Calculated properties

SCAN+rVV10 gives the (110) face of ordered MgZr₀.₅Ti₀.₅ (space group P4mm) (film 6.3 angstroms in thickness) (remark: doubtful: it includes the strain energy of another functional's geometry) a surface energy of 1.48 J/m2.
DFT (PBEsol) predicts that a neutral Cr vacancy defect in CrCo₅As (space group P4/mmm) (28-atom simulation cell) (remark: doubtful) has a density of states within about 0.4 eV of the Fermi level of 1.168 states/eV per atom, a spin polarisation near the Fermi level of -45.86 %, a net spin moment of the cell of 11.88 μB and a largest spin moment on one atom of 1.080 μB.
SevenNet-l3i5 (machine-learned potential) gives Sn-site Al in HfTaSnSe₆ (space group P3m1) (1 out of 4) (remark: doubtful: it includes the strain energy of another functional's geometry) a substitution energy of -1.08 eV.
r2SCAN+rVV10 gives Pt₂NiSi₄ (space group R3̄m) a volume of 14.8 Å³/atom.
DFT (PBEsol) gives Mo-site Fe in MoCo₂Ni (space group I4̄m2) (1 out of 9) a lattice constant a of 3.528 Å, a lattice constant c of 7.223 Å, a mean distance from the doped site to its 12 nearest neighbours of 2.491 Å and a change in volume per atom of -0.539 %.
PET-OMat-S (machine-learned potential) gives InNiO₃ (space group Pnma) a volume of 10.7 Å³/atom.
WC gives Au5Ag (space group P-6m2) (remark: doubtful) a density of states within about 0.4 eV of the Fermi level of 0.332 states/eV per atom.
r2SCAN meta-GGA predicts that a neutral Ti vacancy defect in TiCrCo₂ (space group P4/mmm) (32-atom simulation cell) (remark: doubtful) has a density of states within about 0.4 eV of the Fermi level of 0.643 states/eV per atom, a spin polarisation near the Fermi level of 36.70 %, a net spin moment of the cell of 30.61 μB and a largest spin moment on one atom of 2.315 μB.
r2SCAN meta-GGA predicts that the (112̄0) face of SrCa₂Zn₂Si₂ (space group R3̄m) (film 4.2 angstroms in thickness) has a work function of 2.92 eV.
DFT (PBEsol) predicts that C-site F in Ti₃TaC₂ (space group P6₃/mmc) (1 out of 16) has a density of states within about 0.4 eV of the Fermi level of 0.630 states/eV per atom.
HSE03 gives Rh₄InSe₈ (space group F4̄3m) a density of states within about 0.4 eV of the Fermi level of 0.494 states/eV per atom.
MS-B86bl predicts that the (100) face of YPt₃As (space group I4mm) (film 4.0 angstroms in thickness) has a calculated band gap of 0.00 eV.
r2SCAN meta-GGA predicts that La4Y2Sb3P (space group Amm2) has a volume of 30.3 Å³/atom.
r2SCAN meta-GGA predicts that the (010) face of Sc₃MoN₄ (space group P2/c) (film 12.4 angstroms in thickness) (remark: doubtful: the gap is so narrow that the bands may be crossed or inverted) has a calculated smallest direct gap of 0.035 eV.
r2SCAN+D3(BJ) gives Ag2Te3 (space group Immm) a formation energy of 0.05 eV/atom.
MACE-MPA-0 (machine-learned potential) predicts that V₇Si (space group I4/mmm) has a lowest optical phonon at the zone centre (negative if imaginary) of 112.5 cm⁻¹.
DFT-LDA predicts that the (001) face of Co₂Cu₂Al (space group I4/mmm) (film 14.2 angstroms in thickness) has a density of states within about 0.2 eV of the Fermi level of 1.149 states/eV per atom, a spin polarisation near the Fermi level of -61.72 %, a largest spin moment on one atom of 0.704 μB, a magnetocrystalline anisotropy (positive for an easy axis) of -0.088 meV/atom, a magnetocrystalline anisotropy per area of the film (positive for an easy axis) of -1.837 mJ/m² and an orbital moment of the most magnetic element of 0.025 μB.
HSE06 hybrid DFT gives neutral antisite Al on the Ni sublattice in Ir₂CoNiAl₄ (space group P4/mmm) (32-atom simulation cell) a density of states within about 0.4 eV of the Fermi level of 0.213 states/eV per atom, a spin polarisation near the Fermi level of 32.05 %, a net spin moment of the cell of 4.197 μB and a largest spin moment on one atom of 1.431 μB.
HSE06 hybrid DFT predicts that the (11-20) surface of Sr2YSbO6 (space group R-3) (11.7 Å film) has a calculated band gap of 4.09 eV.
PET-MAD-S 1.6 (machine-learned potential) predicts that the (110) surface of Mg2NbPd3 (space group P4/mmm) (8.2 Å film) has a surface energy of 1.57 J/m2.
r2SCAN+D3(BJ)-ATM predicts that Sc-site Y (site 3 of 5) in Sc₅Cu₅O₁₃ (space group P1) (20% Y doping) has a net spin moment of the cell of 2 μB and a largest spin moment on one atom of 0.596 μB.
HSE06 hybrid DFT gives Ga substituting for In (10-fold site) in Ba4SrIn6 (space group P-6m2) (1 in 18) a density of states within about 0.4 eV of the Fermi level of 0.586 states/eV per atom.
r2SCAN meta-GGA gives the (001) face of Ba₂Ag₂S₂Se (space group C2/m) (film 5.9 angstroms in thickness) an ionization potential of 4.35 eV.
DFT (PBEsol) predicts that the (101̄0) face of Sc₂S (space group P6₃/mmc) (film 5.9 angstroms in thickness) has a density of states within about 0.2 eV of the Fermi level of 1.240 states/eV per atom.